a 4-atom Re cluster on bare α-Al2O3(0001), lowest heaped or upright form by r2SCAN+rVV10 → closest Re···Re contact within the cluster 2.24 angstrom, d_min(O_surf) 2.08 angstrom, qB(cluster) -0.05 e, cluster-projected net spin moment, Hirshfeld scheme 0.0 Bohr magnetons, adhesion energy of the cluster to the support, without cluster relaxation energy (positive = attractive) 6.11 eV
supported Re_3 cluster on a single layer of WSe₂, most stable flat-lying geometry by r2SCAN+rVV10 (remark: the flat form may be barely stable, or a saddle) → closest Re···Re contact within the cluster 2.27 angstrom, d_min(Se_surf) 2.49 angstrom, qB(cluster) 0.43 e, cluster-projected net spin moment, Hirshfeld scheme 4.3 Bohr magnetons, adhesion energy of the cluster to the support, without cluster relaxation energy (positive = attractive) 2.49 eV